{"formula": "Ba2CdO3", "sg": "C2/c, no. 15", "xc": "hybrid DFT (HSE06)", "theoretical band gap [eV]": 3.46}
{"formula": "ordered Cs2Mg0.125Hg0.875IBr3(11-1) slab", "sg": "Cm, no. 8", "xc": "DFT (r2SCAN)", "surface energy [J/m2]": 0.10}
{"formula": "SrZnO2", "sg": "Pnma", "xc": "DFT (r2SCAN)", "electronic permittivity by r2SCAN": 3.88}
{"formula": "LiSc4Pd3Pt24", "sg": "P4/mmm, no. 123", "case": "without spin polarization", "xc": "DFT (r2SCAN)", "volume [Å³/atom]": 15.4}
{"formula": "Y3ZnC3", "sg": "P4/mmm, no. 123", "xc": "r2SCAN+D4", "volume [Å³/atom]": 16.6}
{"formula": "Ta7B4C4", "sg": "Immm, no. 71", "xc": "DFT (r2SCAN)", "energy of formation [eV/atom]": -0.76}
{"formula": "Pr3DyO6", "sg": "R-3, no. 148", "xc": "DFT (r2SCAN)", "remark": "4f moments left out", "net moment [μB/atom]": 0.00}
{"formula": "BaBi2O6", "sg": "P-31m, no. 162", "xc": "evGW0", "theoretical band gap [eV]": 3.39, "measured": "optical gap 1.93 eV (diffuse reflectance)"}
{"formula": "Mg3PdCu", "sg": "Cmcm, no. 63", "xc": "DFT (r2SCAN)", "net moment [μB/atom]": 0.00}
{"formula": "Zr2Zn2In", "sg": "P4/mbm", "xc": "DFT (r2SCAN)", "volume [Å³/atom]": 19.0}
{"formula": "InNb3O9", "sg": "C2/c, no. 15", "xc": "DFT (r2SCAN)", "energy of formation [eV/atom]": -2.56}
{"formula": "Tb2NiAl4Si2(001) slab", "sg": "I4/mmm, no. 139", "case": "without spin polarization", "xc": "DFT (r2SCAN)", "surface energy [J/m2]": 1.24}
{"formula": "HfNi4Pd", "sg": "F-43m", "xc": "DFT (PBEsol)", "bulk modulus [GPa]": 218}
{"formula": "HfNbC", "sg": "Pnma, no. 62", "xc": "DFT (r2SCAN)", "bulk modulus [GPa]": 194}
{"formula": "cubic perovskite CaNbO3", "xc": "r2SCAN+rVV10", "density [g/cm³]": 4.74, "cohesive energy [eV/atom]": 6.53, "states at Fermi level [per eV per atom]": 0.235}
{"formula": "LaYO2(O2)", "sg": "Cm, no. 8", "case": "element: O", "xc": "r2SCAN-L", "change of ¹⁷O's mean shielding with volume [ppm per %]": -1.07, "largest span of ¹⁷O's shielding [ppm]": 266}